Calculated properties

- amorphous HfO2 with 6.7 OH per nm², S atom (bonded to H and C, and to Hf of the surface) of intact adsorbed MeSH, coverage 0.84 per nm²: r2SCAN on r2SCAN+rVV10 geometries (remark: one small patch, and a learned potential made the glass) ground-state Bader charge of S -0.08 e, Q_Bader of S (final state, incl. core-hole charge) -0.08 e, ΔN_Bader of the adsorbate (core-hole state minus ground state, overestimates charge transfer) 0.19
- 2H-molybdenum disulfide, H–F complex (H_i–F_S), 2H phase, at the experimental lattice parameters, q = 0: r2SCAN atoms-in-molecules (AIM) charge of one sulfur atom 3.6 Å from the defect's center -0.63 e, average Bader charge of 2 S atoms 3.7 Å from the defect center -0.62 e, atoms-in-molecules (AIM) charge of one molybdenum atom 4.1 Å from the defect's center 1.24 e, average Bader charge of 2 S atoms 4.3 Å from the defect center -0.64 e, average Bader charge of 2 S atoms 4.4 Å from the defect center -0.61 e, atoms-in-molecules (AIM) charge of one molybdenum atom 4.9 Å from the defect's center 1.25 e
- alpha-quartz silica, O–S complex (O_i–S_O), charge 0, atom: S with 1 O at 1.69 Å and 1 Si at 2.07 Å, part of the defect: r2SCAN ground-state Bader charge of S -0.18 e
- bare Ge(100), with buckled dimers (p(2×2)), S atom (bonded to H and C, and to Ge of the surface) of intact adsorbed EtSH, coverage 0.78 per nm²: r2SCAN on r2SCAN+rVV10 geometries (remark: less sure, as electrons probably drifted into a level that the hole pulls down) Q_Bader of S (final state, incl. core-hole charge) -0.11 e, ΔN_Bader of the adsorbate (core-hole state minus ground state, overestimates charge transfer) 0.45
- clean (111) surface of rhodium, S atom (bonded to H and C, and to 2 Rh of the surface) of intact adsorbed EtSH, adsorption density 1.01 nm⁻²: r2SCAN on r2SCAN+rVV10 geometries (remark: at best metastable, as a reacted form is lower) ground-state Bader charge of S 0.07 e, Q_Bader of S (final state, incl. core-hole charge) -0.18 e, ΔN_Bader of the adsorbate (core-hole state minus ground state, overestimates charge transfer) 0.83
- Cl-terminated Si(100)-(2×1) (one Cl per dimer atom), S atom (in O2S; bonded to 2 O, and to Si of the surface) of reacted SO2 (inserted into a surface Si-Si bond), adsorption density 0.85 nm⁻²: r2SCAN on r2SCAN+rVV10 geometries (remark: other products may be lower) ground-state Bader charge of S 1.26 e